First-principles data

Compound, Case, Theory, Remark, Mean height above the valence-band top of the Ru d level resonant with the conduction band [eV], Minimum energy E_min of the Ru d-derived band in the CB (vs. VBM) [eV], E_top − E_VBM for the Ru d level in the conduction band [eV], Fractional occupancy f of the Ru d resonance in the conduction band [%], Projection of the conduction-band Ru d level onto the Ru atom [%]
2H-MoS₂ (P63/mmc) substitutionally doped with ruthenium to 7.7×10²⁰ cm⁻³ (4.17% of the molybdenum sites), "bulk layered crystal, periodic array of neutral dopants, at the undoped r2SCAN+rVV10 lattice, site symmetry mm2, no spin-orbit coupling", r2SCAN on r2SCAN+rVV10 geometries, "not checked against measurements; another form is close in energy, and other methods may prefer it; the valence band edge is ill-defined", 1.14, 0.88, 1.32, 0.0, 32